Calculated properties

Q: What does r²SCAN give for Hg on Si's site in 4H-SiC (space group P63mc) (on the hexagonal site of Si, net spin 2 μB at charge 0 and 1 μB at charge -1) (remark: such values missed their lab check)?
A: The emission bandwidth at 0 K for hole capture by a center of charge -1 is 0.29 eV.

Task: estimate the DD-r2SCAN result for C on Si's site next to interstitial H in diamond cubic Si (space group Fd-3m) (net spin 1 μB at charge 0 and 0 μB at charge -1) (remark: such values missed their lab check).
Answer: emission bandwidth at 0 K for hole capture by a center of charge -1 0.13 eV

Q: What does DD-r2SCAN give for a vacant nitrogen site in β-Si₃N₄ (at the N site with 3 Si neighbors (average distance 1.74 Å), spin moment 1 μB in the 0 charge state and 0 μB in the -1 charge state, with the 0 charge state in a metastable structure) (remark: such values missed their lab check)?
A: The free-to-bound emission linewidth at 0 K (electron capture in charge state 0) is 0.62 eV and the emission bandwidth at 0 K for hole capture by a center of charge -1 is 0.62 eV.

Q: What does HISS give for substitutional beryllium on the silicon site in alpha-quartz SiO₂ (total magnetization (μB): 1 for q = +1, 0 for q = 0) (remark: the same atoms are lower as another defect; the spin is unsure; such values missed their lab check)?
A: The free-to-bound emission linewidth at 0 K (electron capture in charge state +1) is 0.74 eV.

Q: What does HSE give for substitutional zirconium on the hafnium site in monoclinic HfO₂ (space group P2₁/c) (total magnetization (μB): 0 for q = 0, 1 for q = -1) (remark: the host also self-traps holes; such values missed their lab check)?
A: The emission bandwidth at 0 K for hole capture by a center of charge -1 is 0.53 eV.

Task: estimate the HSE result for substitutional chromium on the gallium site in ZB GaAs (total magnetization (μB): 3 for q = 0, 4 for q = -1) (remark: such values missed their lab check).
Answer: free-to-bound emission linewidth at 0 K (electron capture in charge state 0) 0.10 eV and emission bandwidth at 0 K for hole capture by a center of charge -1 0.11 eV

Q: What does HISS give for Mn on Ga's site next to a vacancy of Ga in wurtzite GaN (space group P63mc) (net spin 4 μB at charge +1 and 5 μB at charge 0) (remark: a lower electronic state was found; the spin is unsure; such values missed their lab check)?
A: The free-to-bound emission linewidth at 0 K (electron capture in charge state +1) is 0.56 eV.

Task: estimate the DD-r2SCAN result for substitutional tungsten on the gallium site in β-Ga₂O₃ (Ga site with O coordination number 6 and average bond distance 2.00 Å, supercell moment 0 μB for charge +3, 1 μB for charge +2) (remark: such values missed their lab check).
Answer: free-to-bound emission linewidth at 0 K (electron capture in charge state +3) 0.57 eV